Simulation summary

- monoclinic Ba2BiSbO6: DFT (r2SCAN) enthalpy of mixing ΔH_mix from the C2/m end members BaBiO3 and BaSbO3 -141.3 meV atom⁻¹